[hybrid DFT (HSE06)] Cd1 Cl2 O2 Pb1 Sr1 in Cm, No. 8, point defect I_Cl (next to 2 Cd and 2 Sr), substitution level 1/8: substitution energy = 1.07 eV
[HISS] Ca1 Cd1 H1 P1 in P6₃mc, No. 186: theoretical band gap = 2.19 eV
[SG4] Al2 Ti1(010) in Pmmn, No. 59, slab thickness = 5.6 Å: density of states within about 0.2 eV of the Fermi level = 0.970 states/eV per atom
[PBEsol+DMFT] C4 Cr1 Ta1 Zr2 in Cmmm, No. 65, neutral point defect V_C (next to 1 Cr, 1 Ta and 4 Zr), 32 atoms/cell: largest lasting moment of a d shell in the paramagnet = 2.144 μB, largest instantaneous moment of a d shell = 2.722 μB
[DFT (r2SCAN)] BaPtZn3 in I4mm, Ag substituting for Zn (5-fold site), 1 in 15: substitution energy = 0.06 eV
[DFT (r2SCAN)] Ti5Rh3 in P63/mcm, Zr substituting for Ti (8-fold site), 1 in 20: substitution energy = 0.50 eV
[hybrid DFT (HSE06)] Ga1 Mg2 Rh1 in P6₃/mmc, No. 194, neutral point defect Rh_Mg, 32-site supercell, all Δμ = 0 relative to the elemental phases (remark: doubtful: it includes the strain energy of another functional's geometry): formation energy = -0.93 eV
[vdW-DF-C09] Mo3 O12 W1 in Cm, No. 8 (remark: doubtful): mean electron effective mass = 0.87 m_e